ZnCoSe2 (space group P-4m2, No. 115) by rVV10 (remark: not the ground state) -> net magnetization 0.64 μB per atom
Rb3CrS4 (space group I-43m, No. 217), constrained to the Rb3CrSe4 lattice by N12 -> net magnetization 0.12 μB per atom
CoNi2Ag3Pt6 (space group Pm, No. 6) by r2SCAN meta-GGA -> net magnetization 0.47 μB per atom
Ba2CoOsO6 (space group Fm-3m, No. 225) by DFT (PBEsol) -> net magnetization 0.40 μB per atom
BiCrBr6 (space group C2, No. 5) by rVV10 -> net magnetization 0.38 μB per atom
Fe2Si (space group P-3m1) by HSE12 -> net magnetization 1.56 μB per atom
TiNbCo4Ag2 (space group P-4m2) by TM -> net magnetization 0.10 μB per atom
Mn2InN (space group P63/mmc, No. 194) by HSE06 hybrid DFT (remark: not the ground state) -> net magnetization 1.67 μB per atom
FeZr2Ga2 (space group P4/mbm, No. 127) by optB88-vdW -> net magnetization 0.22 μB per atom
NiCu5Al4 (space group P3m1, No. 156) by r2SCAN meta-GGA -> net magnetization 0.06 μB per atom
Y4V3GaO12 (space group P-1, No. 2) by DFT (PBEsol) -> net magnetization 0.30 μB per atom
Rh2Co3 (space group I4/mmm, No. 139) by DFT (PBEsol) -> net magnetization 1.01 μB per atom
YbMn2Pb2 (space group I4/mmm, No. 139) by r2SCAN meta-GGA (remark: not the ground state; doubtful: it relaxed to a cell whose proportions differ from the given one's by over 8%; 4f moments left out) -> net magnetization 1.63 μB per atom
Ba4TiRuO8 (space group Cmmm, No. 65) by r2SCAN meta-GGA -> net magnetization 0.14 μB per atom
Cs2CrBr6 (space group Fm-3m, No. 225), +2% [110] uniaxial strain by DFT (PBEsol) -> net magnetization 0.23 μB per atom
BeMnS2 (space group I-42d) by mBEEF -> net magnetization 0.00 μB per atom
Rh3Co13 (space group Cmm2, No. 35), ε_biax = -1% in the (010) plane by DFT (PBEsol) -> net magnetization 1.38 μB per atom
hexagonal Mn3Sn (space group P63/mmc) by PBEsol+SOC -> net magnetization 2.43 μB per atom
Ni5B2 (space group Cmmm, No. 65), FM state by HISS (remark: doubtful: the cell isn't fully relaxed) -> net magnetization 0.40 μB per atom
BaCo2Ge (space group P63/mmc, No. 194), under 1.5 GPa by DFT-LDA (remark: doubtful) -> net magnetization 0.25 μB per atom
Ruddlesden–Popper Sr3V2O7, under 4.5 GPa by r2SCAN meta-GGA -> net magnetization 0.17 μB per atom
Fe10Ga5Sn (space group Immm, No. 71) by r2SCAN meta-GGA (remark: doubtful: it relaxed to a cell whose proportions differ from the given one's by over 8%) -> net magnetization 1.64 μB per atom
CeGa (space group Cmcm, No. 63), ε_biax = +2% in the (001) plane by vdW-DF-cx -> net magnetization 0.47 μB per atom
MoCoPt6 (space group P4/mmm, No. 123) by LDA (VWN) (remark: not the ground state) -> net magnetization 0.00 μB per atom